Simulation summary

crystal, symmetry, system, functional, result
CrAu5, Cmmm, -2.25% biaxial strain in the (001) plane, r²SCAN, distance from chromium to the furthest atom in its first coordination sphere 2.910 Å
CrRh, "Pmma, orthorhombic", at p = 4 GPa, r²SCAN, distance from chromium to the furthest atom in its first coordination sphere 2.714 Å; ΔV/V_0 -1.377 %